formula; space group; case; theory; remark; result
Cd2MgHg2ZnS6; Cm, #8; -3% biaxial strain in the (001) plane, other dimensions held; r2SCAN meta-GGA; -; "strain energy 19.40 meV per atom; average in-plane stress (tensile positive) -4.588 GPa"
BiTeS; C2/m, #12; +3.6% uniaxial strain along [010]; rev-vdW-DF2; -; "strain energy 4.752 meV per atom; uniaxial stress σ (positive in tension) 1.427 GPa"
NaLiTeO4; I-4, #82; +0.8% uniaxial strain along [110]; PBEsol+D3(BJ); -; "strain energy 0.064 meV per atom; uniaxial stress σ (positive in tension) 0.150 GPa"
Mo3SSe4Te; Cm; -3.6% biaxial strain in the (100) plane, other dimensions held; r2SCAN+D3(BJ); doubtful: two programs disagree under rVV10; strain energy 30.93 meV per atom